First-principles data

## KNaMnO2 (C2/c)
r2SCAN+U results
total magnetic moment per atom: 0.00 μB per atom

## NiAsO3 (P-31m), temperature: 300
Boltzmann equation in r2SCAN+U results
remark: without scattering by spins
average lattice thermal conductivity at 300 K (r2SCAN+U): 19.1 W/mK
κ_lat along the lowest-conductivity axis (T = 300 K, BTE, r²SCAN+U): 14.76 W/mK
ratio of κ_ph along the most conductive direction to that along the least conductive (300 K, Boltzmann equation, r²SCAN+U): 1.44